Calculated properties

* α-Hg₂MoO₄: r2SCAN, of the electrons alone, at long wavelengths birefringence Δn 0.608, refractive index 2.484
* MnV2O5 [Cmcm]: hybrid DFT (HSE06) largest local moment 4.03 μ_B, magnetisation μ0M 0.00 T, FM stabilisation energy against the most favourable competing order -19 meV per magnetic atom
* monoclinic ScTi₄N₅ [C2/m]: DFT (r2SCAN) mass per unit volume 5.19 g/cm^3, crystal binding energy relative to isolated atoms 6.66 eV per atom, DOS at the Fermi level 0.355 per eV per atom
* triclinic Ni₁₃Pd₂ [P1̄], Zn at an interstitial site: DFT (r2SCAN) (remark: with one Ni atom pushed out of its site, with the framework broken) Eb of one added Zn atom -0.42 eV
* orthorhombic MgV₄O₈ [Imm2]: r2SCAN+U formation energy of a surface O vacancy 4.23 eV
* monoclinic Zr₂NiGe [P2₁/m], (112̄) facet, NSP calculation: DFT (r2SCAN) work function Φ 4.09 eV
* sulvanite Cu₃NbTe₄: DFT (r2SCAN) average volume per atom 26.5 Å³ per atom
* hexagonal NaHg₂O₂I [P6₂22]: DD-r2SCANH with spin-orbit coupling calculated band gap Eg 2.96 eV
* tetragonal HfCuGe [I4/mmm], (001) facet: DFT (r2SCAN) specific surface energy 1.70 J/m²
* monoclinic Hf₅TiC₅ [C2/m]: DFT (r2SCAN) K0 217 GPa
* monoclinic MgB₂O₄ [C2/c]: hybrid DFT (HSE06) calculated direct gap Eg^dir 8.93 eV, mass per unit volume 3.33 g/cm^3, signed distance to the hull of all other phases (positive above) 39 meV/atom
* triclinic Ca₈MnGe₇O₂₄ [P1̄]: r2SCANh enthalpy of formation -2.49 eV per atom
* monoclinic Cr₂NbO₈ [C2/m]: r2SCAN+rVV10 (remark: the magnetic order is undecided) largest local moment 0.33 μ_B, magnetisation μ0M 0.08 T, magnitude of the spin polarisation of the Fermi-level density of states 81 %, FM stabilisation energy against the most favourable competing order 0.0 meV per magnetic atom
* Ce4Rh4Si3 [C2/c]: DFT (r2SCAN) K0 88 GPa
* monoclinic MnRuAs₂ [P2₁/m], (101̄) facet, slab: large: DFT (r2SCAN) energy of adsorption of CO (r²SCAN meta-GGA) -0.661 eV
* orthorhombic MgCd₂Se₂S [Cmc2₁]: DFT (r2SCAN) electronic contribution to the dielectric constant from r2SCAN 5.24